1. amorphous InGaZnO4 (cooled at 270 K/ps), O atom (bonded to 2 In, 1 Ga and 1 Zn; 3.66 Å from the defect) at interstitial H (charge -1; as a hydroxyl; nearest metals Ga at 2.5 Å, Ga at 2.6 Å, Zn at 2.6 Å, Ga at 2.8 Å and Zn at 2.9 Å): r2SCAN (remark: not checked against measurements; a learned potential made the glass; it may ionize in a larger cell; metals trap two of the electrons, and in HSE06 such forms are almost never as stable as charge +1; without the cell's charged background, about 0.2 eV higher per unit of positive charge; with the core hole its sign may differ) O 1s BE shift (initial state only) vs. mean O BE of the defect-free film 0.02 eV, initial-state O 1s core-level shift (CLS) from the same atom's binding energy in the pristine structure 0.00 eV
2. am-Ga2O3, Ga atom (bonded to 4 O at 1.84 to 1.90 Å) (the lower in coupling of 2 such), defect-free, quenched sample 4: HSE06 on r2SCAN geometries (remark: such values missed their lab check; a learned potential made the glass) quadrupole interaction constant C_Q of the ⁷¹Ga nucleus 12.8 MHz
3. aminated monoclinic HfO2(001) with 3.8 × 10¹⁴ cm⁻² bridging NH2 and 3.8 × 10¹⁴ cm⁻² bridging OH, O atom (in ClMoO2; bonded to Mo, and to Hf of the surface) of the adsorbed product of the step N-H* + MoO2Cl2 → N-MoO2Cl* + HCl, coverage 0.95 per nm²: r2SCAN ΔSCF on r2SCAN+rVV10 geometries (remark: its lab check passed, but had no case like this; the surface is metastable, as it has a lower form; the product may have lower forms) O 1s binding energy (referenced to the vacuum level of the adsorbate-free surface, calibrated to one measured line) 534.76 eV, oxygen 1s core-electron binding energy shift (ΔCEBE) from the same level in the substrate 0.05 eV, ΔBE_initial(O 1s) vs. substrate peak 0.42 eV, final-state contribution to the O 1s core-level shift relative to the substrate peak -0.37 eV
4. gaseous Ru(CO)3(CNMe)⁺, doublet, cation of: tricarbonyl(methyl isocyanide)ruthenium: ωB97X-D3(BJ) energy of zero-point vibrations 2.003 eV
5. amorphous SiO2 film surface with an areal OH density of 4.1/nm², reaction O-H* + Ru(C6H6)(chd) → O-Ru(C6H6)(chd·H)* (Ru(C6H6)(chd) = (benzene)(1,3-cyclohexadiene)ruthenium) at a full inhibitor layer of (dimethylamino)trimethylsilane (bound by SiMe3(NMe2) + H* → SiC3H9* + C2H7N; 2.8 per nm²), less one molecule per cell,, 1.45 nm² cell: optB88-vdW//r2SCAN+rVV10 (remark: not checked against measurements; one patch of a glass that a learned potential made; the slab has a lower form) reaction energy to the adsorbed products, relative to the separated reactants -0.28 eV
6. V_O in a-In-Zn-O (In:Zn = 5:1), 174-atom sample no. 6, Fermi level at the conduction band minimum, against ½O2: HSE06 (remark: a learned potential made the glass; not checked against measurements) E_f at the most stable site (q = +2) 1.26 eV, E_f at the most stable site (q = 0) 2.80 eV
7. fluorinated α-Al2O3(0001), with 5.1 terminal F and 5.1 bridging F per nm²: r2SCAN ΔSCF on r2SCAN+rVV10 geometries (remark: its lab check passed, but had no case like this) oxygen 1s ionisation energy (interior line, approx. 6 Å below the surface, relative to vacuum, calibrated against a single measured line) 539.51 eV
8. Pca2_1 HfO2:(Y,Si) with 12.5% Y and 6.25% Si on the cation sublattice and 3.12% charge-compensating V_O on the O sublattice, stress-free, one quasi-random Hf26Y4Si2O62 cell, lowest unconstrained path found for polarization reversal in 32 formula units: HSE06 on r2SCAN+rVV10 geometries (remark: the polar phase is strongly distorted) calculated Eg (at the transition state) 5.5 eV
9. TiN(100) (clean surface), reaction Mo(cht)(CO)3 → C10H7MoO3* + H* (by C-H scission, on the surface's metal atoms; Mo(cht)(CO)3 = tricarbonyl(cycloheptatriene)molybdenum) at a full inhibitor layer of butylphosphonic acid (bound by BuPO3H2 → PC4H10O3* + ½ H2; 5.6 per nm²), 1.78 nm² cell, gas at 10 Pa: transition-state theory on optB88-vdW//r2SCAN+rVV10 (remark: not checked against measurements; a surface atom is drawn up, over an unknown barrier; from a constrained structure, not a true saddle; its electronic state is in doubt; the final products' energy is unknown; with estimated vibrations) common logarithm of the net per-site reaction rate in s⁻¹ at 150 °C, competition from other reactions ignored -113.5, common logarithm of the net per-site reaction rate in s⁻¹ at 250 °C, competition from other reactions ignored -92.4, common logarithm of the net per-site reaction rate in s⁻¹ at 350 °C, competition from other reactions ignored -78.1
10. beryllium- and germanium-codoped wurtzite GaN, with 8.33% and 8.33% of cation sites occupied, respectively, stress-free, one quasi-random Ga40Be4Ge4N48 cell: r2SCAN (remark: the same calculation in r2SCAN+rVV10 missed its lab check) high-frequency dielectric constant perpendicular to the c axis 5.35, ion-clamped dielectric constant parallel to c 5.54
11. bixbyite In2O3 in Ia-3, cubic, Al-Si pair (Al_In–Si_In), charge +1, on the In site with 6 O at 2.18 Å and the In site with 6 O at 2.13 to 2.23 Å, atom: Si with 4 O at 1.66 to 1.69 Å, part of the defect: r2SCAN QTAIM atomic charge of Si in the ground state 3.16 e
12. cubic Ag in Fm-3m, cubic, rhenium replacing silver at the intrinsic stacking fault on the (111) plane: r2SCAN net atomic charge of Re from Bader analysis, site nearest the fault plane 0.20 e, nearest-neighbour distance of Re at the site closest to the fault plane 2.88 Å, net atomic charge of Re from Bader analysis, far from the fault 0.20 e, shortest bond length of Re in the bulk-like region away from the fault 2.876 Å, ΔV_rel at a site remote from the fault plane -1.9 Å³